First-principles data

At the r²SCAN level, the (001) face of Nb₆Mo₅Ge [No. 71] (13.5 Å slab) shows a workfunction of 4.73 eV.

According to GGA-PBEsol, the (010) surface of YHf5N6 [C2/m] (9.6 Å film) has a workfunction of 3.32 eV.

According to GGA-PBEsol, a thin (010)-oriented layer of Hf₂CuGe (about 8 Å thick, orientation given in the ordered crystal's axes, with nickel in place of the outermost copper) has a workfunction of 3.94 eV.

According to HISS, the (001) surface of CoNiSi [Pnma] (10.5 Å film) has a workfunction of 4.77 eV.